Within HSE06 (partly with r²SCAN force constants) + T-matrix and Boltzmann transport, substitutional Fe on the In site (Fe<sub>In</sub>) in cubic In<sub>2</sub>O<sub>3</sub> (S6-symmetric In site, charge +2, 3 unpaired electrons, no free-carrier scattering, 1e20 defects/cm³) (remark: the same calculation in r2SCAN missed its lab check on dopants that give free carriers; the defect's scattering is probably a little low; leaves out scattering by the defect's spin or reorientation; the change in the bonds probably reaches beyond the atoms calculated) is found to have a mean phonon-defect scattering rate from the force-constant change alone (0.5 THz) of 0.037 ns⁻¹, a mean phonon-defect scattering rate from the force-constant change alone (1 THz) of 0.51 ns⁻¹, a mean phonon-defect scattering rate from the force-constant change alone (1.5 THz) of 2.3 ns⁻¹, a mean phonon-defect scattering rate from the force-constant change alone (2 THz) of 6.7 ns⁻¹, a mean phonon-defect scattering rate from the force-constant change alone (3 THz) of 49 ns⁻¹ and a mean phonon-defect scattering rate from the force-constant change alone (4 THz) of 89 ns⁻¹. Within harmonic transition-state theory on r²SCAN+rVV10//rev-vdW-DF2, the dissociation of SiH<sub>2</sub>N(C(CH<sub>3</sub>)(NCH<sub>3</sub>))(CH<sub>3</sub>)* into Me-amd* and SiH<sub>2</sub>* on Ru/Si-terminated RuSi(110) (CsCl structure) (Me-amd: N,N'-dimethylacetamidinate) (remark: the same calculation in rev-vdW-DF2 missed its lab check on barriers) is found to have a log10 of the forward rate constant in s⁻¹ (200 °C) of 5.6, a log10 of the forward rate constant in s⁻¹ (300 °C) of 6.9, a log10 of the forward rate constant in s⁻¹ (400 °C) of 7.7 and a log10 of the backward rate constant in s⁻¹ (300 °C, per site at unit coverages) of 9.3. C diffusion along the bcc W Σ3[1-10](112) STGB was studied in r2SCAN (remark: this method missed its lab check), where its energy of the substitutional C above the most stable state of C there equals 2.53 eV and its energy of the interstitial C above the most stable state of C there equals 0.00 eV. Within r²SCAN+rVV10//rev-vdW-DF2, CCHC(O)CHCCHC adsorbed on Ru(0001) (remark: the same calculation in rev-vdW-DF2 missed its lab check) is found to have a formation energy (against CH4(g), H2O(g) and H2(g)) of 7.28 eV.